Computed values

Sc2SiSe [I41/amd] was studied in r2SCAN+rVV10, where its bulk modulus B equals 84 GPa.

gallium(III) telluride [Imm2] was studied in r2SCAN+rVV10, where its calculated Kane parameter E_p for the transition across the lowest direct bandgap equals 0.06 eV.

Within PBEsol against the same mixture relaxed again, Lu2Ta3N4 [P63/mmc] (compare: mixture) is found to have an energy above the competing phase assemblage at the GGA-PBEsol level of 29 meV atom⁻¹.

Within r²SCAN, Ga6Ru9Fe2Ta [P-31m] is found to have a D_calc of 11.00 g/cc, an E_compound − E_competing phases of 14 meV atom⁻¹, an atomisation energy per atom of 5.41 eV atom⁻¹ and a density of states at the Fermi level of 0.72 per eV per atom.

Within r²SCAN, Hf4TiSnC4 [P63mc] is found to have a volume per atom of 14.0 Å^3/atom.

The (001) surface of TaW3 [Immm] was studied in r²SCAN, where its specific surface energy equals 3.37 J/m².

NiGeO3 [R-3] was studied in r2SCAN+U, where its bulk modulus B equals 216 GPa.

Within r2SCANh, MgAgYTe3 [R3m] is found to have a net magnetic moment μ of 0.00 Bohr magnetons per atom.

Within HSE06+D3, AuMgCuSiTe4 [I-4] is found to have a calculated min. direct gap of 1.49 eV, a D_calc of 6.18 g/cc and an E_compound − E_competing phases of 53 meV atom⁻¹.

Y2BiTe3 [P-4m2] was studied in r2SCAN+rVV10, where its D_calc equals 7.27 g/cc, its E_compound − E_competing phases equals 102 meV atom⁻¹, its atomisation energy per atom equals 4.41 eV atom⁻¹ and its density of states at the Fermi level equals 0.14 per eV per atom.

W5Pd2Si10Bi2 [I4/mmm] was studied in r2SCAN, with independent particles, where its extinction coefficient κ of the film at a wavelength of 365 nm equals 2.34 and its Re(ñ) of the film at 365 nm equals 3.69.

α-sodium aluminate was studied in r²SCAN, where its formation energy from the elements equals -2.81 eV atom⁻¹. In the lab, NaAlO2 (Pna21) shows a formation enthalpy of -1136 kJ/mol (298 K).

Within r2SCAN, intrinsic part, bands filled at 300 K, PaUTi [P-6m2] is found to have an intrinsic spin Hall conductivity calculated with r²SCAN of 97 ħ/e S/cm and a σ_SH (r2SCAN, spin ∥ spin current) of 347 ħ/e S/cm.

Within r²SCAN, Li21Cr6Mn2Si16H2F17 [I4/mmm] is found to have a net magnetic moment μ of 0.00 Bohr magnetons per atom.

Within r2SCANh, TiGaLaBaO6 [F-43m] is found to have a calculated band gap of 4.43 eV.

tetraindium triselenide [Pnnm] (temperature: 600, bands: hse06, carriers: electrons, doping: 19) was studied in AMSET without the carriers' screening of phonons (r2SCAN's bands fitted to HSE06's, with spin-orbit coupling), where its S (AMSET, n_e = 10¹⁹ cm⁻³, T = 600 K) equals -190 uV/K, its AMSET-calculated power factor (PF) at 600 K, maximised over electron concentration equals 7.1 μW/(cm K²), its maximum n-type power factor along the best axis at 600 K (AMSET) equals 10.3 μW/(cm K²), its AMSET peak σS² along the most favourable axis divided by σS² along the least favourable axis at equal n-type doping and 600 K equals 1.8 and its maximum n-type thermoelectric figure of merit at 600 K for an assumed κ_L equals 0.27.